compound	symmetry	theory	result
TaSe3	P21/m	r²SCAN+rVV10	theoretical density 8.00 g/cc; E_compound − E_competing phases 11 meV/atom; cohesive energy Ec 4.86 eV per atom; DOS(EF) 0.15 per eV per atom
tetragonal Sr3Ca(O2)4	#123	r2SCAN meta-GGA	theoretical density 4.43 g/cc; E_compound − E_competing phases 42 meV/atom; cohesive energy Ec 4.56 eV per atom
trigonal CsBi6NiGe4Te18	#164	r²SCAN+rVV10	theoretical density 5.30 g/cc; E_compound − E_competing phases 97 meV/atom; cohesive energy Ec 2.92 eV per atom; DOS(EF) 0.31 per eV per atom
cubic CuCo5Se8	#216	r2SCAN meta-GGA	theoretical density 6.65 g/cc; E_compound − E_competing phases -1 meV/atom; cohesive energy Ec 3.76 eV per atom; DOS(EF) 0.26 per eV per atom